Computed values

Li2CdSiSe2STe in Cm / PBEsol / static dielectric constant 9.1
BaMg3Se4 in No. 194 / r²SCAN / static dielectric constant 18.0
Cs3SeO4H in P-43m / r²SCAN+D4 / static dielectric constant 6.4
ordered MgS0.5Se0.25Te0.25 in No. 121 / PBEsol / static dielectric constant 7.4
CsAcTeSe in No. 160, -1% uniaxial strain along [11-20] / r²SCAN / static dielectric constant 10.9
ordered Cd0.5Mg0.5S0.5Se0.5 in No. 31 / PBEsol / static dielectric constant 8.3
BaTa2O6 in No. 55 / PBEsol / static dielectric constant 41.0 [measured: BaTa2O6 (phase not stated): static permittivity 22 (film, sputtered)]
CaCd2Sb2 in No. 164, at 4 GPa / r²SCAN (remark: doubtful) / static dielectric constant 19.7
wolframite-type GaTaO4, +0.5% uniaxial strain along [100] / r²SCAN / static dielectric constant 21.3
ScInAl2N4 in P2/m / PBEsol / static dielectric constant 32.7
Cs2Al2N2S in No. 12 / r²SCAN / static dielectric constant 11.4
CdCN2 in No. 166, -0.5% biaxial strain in the (0001) plane / r²SCAN / static dielectric constant 10.9
Mg4S3O5 in No. 146 / r²SCAN / static dielectric constant 18.2
ordered LiTe0.75S0.25 in No. 1 / r²SCAN (remark: doubtful) / static dielectric constant 17.1
K2HfF4BrCl in Cm / PBEsol / static dielectric constant 7.7
RbKO2 in C2/c / r²SCAN / static dielectric constant 6.1
Sr2LuAgF8 in No. 139 / PBEsol / static dielectric constant 8.7
ordered Cs1.5Rb0.5CuP in No. 6, -2.4% biaxial strain in the (100) plane / PBEsol (remark: doubtful) / static dielectric constant 13.5
cubic GaN, -1.2% biaxial strain in the (110) plane / r²SCAN / static dielectric constant 9.7 [measured: unstrained GaN (zincblende, F-43m): static permittivity 9.3]
ordered Zn0.25Cd0.75Te0.75S0.25 in No. 8 / r²SCAN (remark: doubtful) / static dielectric constant 10.7
Li6PO5I in No. 216 / r²SCAN+D4 / static dielectric constant 7.5
ordered CsAuZnTe1.5Se0.5 in No. 8 / PBEsol / static dielectric constant 12.0
Sr3Ca3SnS8 in No. 166, +3% uniaxial strain along [11-20] / r²SCAN / static dielectric constant 10.5
Li2Ba2SbBi in No. 187 / PBEsol (remark: doubtful) / static dielectric constant 27.9